Calculated properties

crystal  case  functional  remark  lg of the substrate-to-substrate uptake rate ratio, Ru(0001) divided by SiO₂, T = 150 °C
clean Ru(0001) vs. amorphous SiO₂ with 4.1 OH/nm²  initial uptake of (benzene)(1,3-cyclohexadiene)ruthenium after the inhibitor acetic acid (100 Pa; a full layer wherever it stays), at 10 Pa precursor  transition-state theory on r2SCAN+rVV10 (no better than guessing on published processes)  this method missed its lab check on sticking probabilities; first steps on ideal surfaces, not a film's selectivity; one patch of a glass that a learned potential made; the slab has a lower form; this approach missed its lab check on selectivity; uptake on Ru(0001) is rough; uptake on SiO2 may be too low  -8.8